First-principles data

formula, case, functional, guest–midplane distance [Å], P Bader charge [e], μ_P (PAW sphere) [μB], closest P···S contact distance between guest and sheet [Å], maximum atomic displacement in the sheet [Å], net spin magnetisation [μB]
one P atom on unsupported pristine monolayer MoS2 in the 1H phase, in the landing configuration, r²SCAN+rVV10, 3.56, 0.38, 0.36, 2.00, 0.04, 1